Formula & Case & Method & Remark & Result \\
\hline
(101) surface of α-cristobalite SiO2 with 4.9 Q³ silanols per nm² & reaction O-H* + Sn(OMe)4 → O-Sn(OMe)3* + MeOH (first ligand exchange), computational cell spanning 1.63 nm^2 & r2SCAN+rVV10 & charges from the smooth valence density & QTAIM charge on the reacting H atom at the transition state 0.65 e; QTAIM charge on the reacting Sn atom at the transition state 2.50 e \\
clean (10-10) facet of GaN & etch step *NH2 + *NH → *N + NH3(g) (NH3 forming from NH2 and a neighbouring NH; once the site has reacted with 3 HBr), lateral cell size: 0.99 nm² & r2SCAN+rVV10 & charges from the smooth valence density & q_Bader(reacting H) at the TS 0.46 e \\
amorphous Al2O3 with 7.2×10¹⁴ OH/cm² & reaction O-H* + AlMe3 → O-AlMe2* + CH4 (first ligand exchange), 1.11 nm² simulation cell & r2SCAN+rVV10 & one patch of a glass that a learned potential made & q_Bader of the reacting H atom at the TS 0.46 e; q_Bader of the reacting Al atom at the TS 2.44 e; q_Bader of the reacting C atom at the TS -0.64 e \\